Calculated properties

crystal  theory  remark  energy of the substitutional Ni above the most stable state of Ni there [eV]  energy of the pair of substitutional Ni and a vacancy on Rh sites above the most stable state of Ni there [eV]
Ni diffusion in the fcc Rh matrix, away from grain boundaries  RPBE  the same calculation in r2SCAN missed its lab check  0.00  1.68